First-principles data

When the gas-phase dissociative electron attachment e⁻ + BCl2(OtBu) → BCl(OtBu)⁻ (as loosely held pieces) + Cl is calculated with r2SCAN-D4//ωB97X-D3(BJ) (remark: not checked against measurements), the thermodynamic threshold (T = 0 K) is 3.99 eV. We ran r2SCAN+rVV10 on an isolated Cu adatom on clean β-Mo$_{2}$N(001) (remark: this method missed its lab check on metal adatoms; the slab's magnetism may be an artefact) and found that its E$_{ads}$ (vs. isolated atom, negative = bound) is -3.538 eV. We ran LAK on r2SCAN geometries on an O atom (bonded to 2 In and 1 Zn; to 3 In and 1 Zn without the defect; 2.74 Å from the defect) at interstitial H (charge +1; as a hydroxyl; nearest metals Zn at 2.5 Å, Ga at 2.5 Å, In at 2.6 Å, In at 2.8 Å and In at 2.9 Å) in amorphous In-Ga-Zn oxide (In:Ga:Zn = 3:1:2) (remark: such values missed their lab check; a learned potential made the glass) and found that its oxygen-17 quadrupolar coupling C_Q is 5.16 MHz. When parallel bilayer PtSe$_{2}$ with AbC BcA stacking (sites lettered from the bottom, anions in capitals) is calculated with LDA (remark: not checked against measurements), the ΔE relative to AbC AbC stacking is 99.22 meV per unit cell, the interlayer distance between facing atomic planes is 2.949 Å, the interlayer shear mode of rigid layers is 11.1 cm-1 and the out-of-plane rigid-layer mode frequency is 28.1 cm-1. When an O atom (bonded to 1 In, 1 Ga and 1 Zn at 1.81 to 2.01 Å) in amorphous In-Ga-Zn oxide (In:Ga:Zn = 4:2:3) (defect-free, quenched sample 1) is calculated with r2SCAN with semicore states (remark: such values missed their lab check; a learned potential made the glass), the oxygen-17 quadrupolar coupling C_Q is 5.72 MHz. When a surface Al atom (bonded to 3 O, and to O of the adsorbate; 0.3 Å above the adsorbate-free surface's top heavy atom; one of 2 alike) beside intact adsorbed CoCp(CO)2 on clean α-Al$_{2}$O$_{3}$(0001) surface (coverage 0.73 per nm²) is calculated with HSE06 ΔSCF on r2SCAN+rVV10 geometries (remark: its lab check passed, but had no case like this; its calibration, in a metal, may not carry over), the BE(Al 2p3/2) relative to E$_{vac}$ of the surface prior to adsorption (single-line experimental calibration) is 78.71 eV. When tetragonal (P42/nmc) Hf0.5Zr0.5O2 with Al on 6.25% of the cation sites and compensating vacancies on 1.56% of the O sites (clamped to the polar phase's (001) plane at -1% biaxial strain, in its own lowest orientation, one quasi-random Hf15Zr15Al2O63 cell) is calculated with r2SCAN+rVV10 (remark: not checked against measurements), the shortest axis of the pseudocubic unit cell is 4.969 Å, the middle pseudocubic lattice parameter is 5.077 Å and the long-axis lattice parameter of the pseudocubic cell is 5.188 Å. We ran r2SCAN+rVV10 on adsorbed Rh cluster of size n = 2 on Ag(111) (lowest flat-lying form) and found that its minimum intra-cluster Rh-Rh bond length is 2.34 Å, its closest contact with a surface Ag atom is 2.67 Å, its total Bader charge of the cluster is -0.10 e, its net spin magnetisation of the cluster by Hirshfeld partitioning is 2.8 Bohr magnetons and its adhesion energy relative to the free cluster frozen in its supported geometry (positive = bound) is 4.54 eV. We ran PBEsol (partly with r2SCAN force constants) + T-matrix and Boltzmann transport on a Cd$_{\mathrm{C}}$ center in 3C-carborundum [F$\bar{4}$3m] (charge +4, no free-carrier scattering, 1e20 defects/cm³, 300 K, relaxation-time approximation) (remark: the same calculation in r2SCAN missed its lab check on dopants that give free carriers; the defect's scattering is probably a little low; from a small supercell, whose images affect the defect strongly) and found that its frequency up to which the spectral thermal conductivity integrates to 50% of κ$_{lat}$ is 5.0 THz and its phonon MFP Λ at κ$_{cum}$/κ$_{L}$ = 50% is 220 nm. We ran r2SCAN-D4//ωB97X-D3(BJ) on the gas-phase ion-pair formation e⁻ + IrCp(C2H4)(CO) → Ir(C2H4)(CO)⁺ + Cp⁻ + e⁻ (remark: not checked against measurements) and found that its thermodynamic threshold (T = 0 K) is 10.05 eV. When interstitial oxygen in amorphous Ga$_{2}$O$_{3}$ (at a site where it rests at charge 0 as a peroxide ion, with O bonded to Ga at 2.14 Å, Ga at 2.16 Å, and O bonded to Ga at 1.84 Å, Fermi level at the conduction band minimum, against ½O2) is calculated with DD-PBE0 (remark: a learned potential made the glass; not checked against measurements, and a related check on crystals missed; a single hole may be bound too weakly; one site in one model), the E$_{form}$, charge state -1 is -1.23 eV. We ran r2SCAN+rVV10 on perovskite-type KNbO$_{3}$ ((001) film at +3% biaxial strain, space group Amm2) (remark: not checked against measurements) and found that its strain-induced energy change ΔE from the zero-stress state is 47.3 meV per formula unit and its average biaxial stress (+ tensile, − compressive) is 4.1 GPa.